Simulation summary

At the r2SCAN+rVV10 level, adsorbed RuO4 on a bare monoclinic HfO2 (-111) surface (undissociated, 0.76 molecules/nm²) (remark: the gap nearly closes, so it's sensitive to the cell and method) shows a shortest bond from adsorbate O to surface Hf of 2.31 Å, a shortest bond from adsorbate Ru to surface O of 2.21 Å and a largest change in Ru-O bond length on adsorption of 0.052 Å.